Task: estimate the HSE06 result for the Ti_Ga defect in zinc-blende GaP (charge 0, spin 1/2, about D2 symmetry, nucleus: P with 3 Ga at 2.35 to 2.37 Å and 1 Ti at 2.42 Å, 2.42 Å from the atom with the most spin, mean of 4 alike) (remark: the isotropic part lacks core polarization).
Answer: ³¹P isotropic hyperfine interaction a_iso -52.6 MHz and axial hyperfine parameter b of phosphorus-31 (with A∥ = a + 2b) -3.59 MHz